r2SCAN gives Pd₃AgSb₈ (space group R3̄, rhombohedral) a N_4d(EF) of Pd in states/(eV·Pd atom) of 0.17, a N_4d(EF) of Ag in states/(eV·Ag atom) of 0.11, a N_5s(EF) of Sb in states/(eV·Sb atom) of 0.049 and a N_5p(EF) of Sb in states/(eV·Sb atom) of 0.36.